Calculated properties

Stillinger-Weber (force field) predicts that Zn3SSeTe (space group P3m1) (+0.75% biaxial strain in the (0001) plane) has a V/N of 24 Å^3/atom. PBE gives SnHg2Se2Te (space group #71) an enthalpy of formation of -0.2 eV per atom. revTPSS predicts that hcp Mg (space group P63/mmc) (at 1.5 GPa) (remark: doubtful) has a DOS near EF (about ±0.2 eV) of 0.360 states/eV per atom. SCAN gives CsCl-type NiGa a DOS near EF (about ±0.2 eV) of 0.415 states/eV per atom and a ⟨vF⟩ of 7.107 10⁵ m/s. PET-OMat-S (machine-learned potential) predicts that Y2Sc2InN5 (space group #160) (-3% biaxial strain parallel to (11-20)) has an energy relative to the unstrained structure of 28.42 meV/atom and an average of the two in-plane principal stresses (tension taken as positive) of -12.10 GPa. SevenNet-l3i5 (machine-learned potential) predicts that SbGa3N2P2 (space group #6) (20 GPa) has a V/N of 13 Å^3/atom. PET-OMat-S (machine-learned potential) gives In3GaAl2N6 (space group Cm) a V/N of 13 Å^3/atom. r2SCAN+D3(BJ)-ATM predicts that a nanosheet of MoSTe (remark: doubtful) has an electron affinity χ of 5.3 eV. Stillinger-Weber (force field) predicts that a nanosheet of WSSe (in-plane εxx = εyy = -0.75%) has an energy relative to the unstrained structure of 1.591 meV/atom and an average in-plane stress σ2D (+ tensile, − compressive) of -1.167 N/m. MACE-MPA-0 (machine-learned potential) gives AlPbO2 (space group #194) a compression modulus of 57 GPa. r2SCAN gives InLiO (space group P4/mmm) (+0.5% biaxial strain in the (001) plane) a V/N of 13 Å^3/atom. PBE predicts that Nd4Mn2CoGa16 (space group #123) has an enthalpy of formation of -0.4 eV per atom. MACE-MPA-0 (machine-learned potential) gives ZrTaCSi (space group #123) a GH of 99.47 GPa, a Hill Young's modulus EH of 250.0 GPa, a stiffness matrix element C11 of 325.5 GPa, a stiffness matrix element C12 of 186.2 GPa, a stiffness matrix element C13 of 56.26 GPa and a stiffness matrix element C33 of 313.9 GPa. PBEsol gives ScNbO4 (space group #115) a lowest zone-center optical phonon frequency (negative if imaginary) of -139.8 cm⁻¹, an average high-frequency dielectric constant of 6.862, a long-wavelength index of refraction (isotropic average) of 2.620 and a linear birefringence (e-ray index minus o-ray index) of -0.401. r2SCAN+D3(BJ) gives cubic La2O3 (+0.8% biaxial strain parallel to (111)) an energy relative to the unstrained structure of 1.382 meV/atom and an average of the two in-plane principal stresses (tension taken as positive) of 1.505 GPa. PET-OMat-S (machine-learned potential) gives CrVSb2 (space group #164) a lowest zone-center optical phonon frequency (negative if imaginary) of 130.4 cm⁻¹.